RbYSe2O8 (P-3m1, No. 164) by r²SCAN+rVV10 => calculated band gap 4.8 eV
ZrOTe (P4/nmm, No. 129) by DD-r²SCANH with spin-orbit coupling => calculated band gap 1.2 eV
SrNa2Cl4 (Cmcm, No. 63) by HSE06 => calculated band gap 6.4 eV
ordered Mg0.25Zn0.75Se (P-43m, No. 215) by HSE06 => calculated band gap 2.6 eV